DFT results

hybrid DFT (HSE06) predicts that monoclinic Pt₄SSe₄Te₃ in Pm, monoclinic has a mean density of states in a window of roughly ±0.4 eV centred on EF of 0.208 states/eV per atom.

DFT (r2SCAN) predicts that trigonal Cd₂Zn₄SeTe₅ in P3m1, trigonal has a calculated largest spacing between adjacent energy levels near the Fermi level of 0.807 eV and a calculated HOMO-LUMO gap of 0.807 eV.

rVV10 predicts that Zr on the Am site in AmSb in R-3m, No. 166 (1 in every 14 substituted) has a mean density of states in a window of roughly ±0.4 eV centred on EF of 2.033 states/eV per atom, a spin polarisation in the vicinity of the Fermi level of 7.52 %, a cell spin magnetic moment of 6.557 μ_B and a highest spin magnetic moment among all atomic sites of 6.224 μ_B.

optB86b-vdW predicts that orthorhombic MoVSe₄ in Pmma, orthorhombic has a mean density of states in a window of roughly ±0.4 eV centred on EF of 0.584 states/eV per atom, a spin polarisation in the vicinity of the Fermi level of -11.10 % and a highest spin magnetic moment among all atomic sites of 0.487 μ_B.